First-principles data

Crystal & Space group & Method & Remark & Energy relative to the Pnma phase [meV per atom] \\
\hline
hexagonal WP & #187 & rSCAN & doubtful: it includes the strain energy of another functional's geometry & -37.28 \\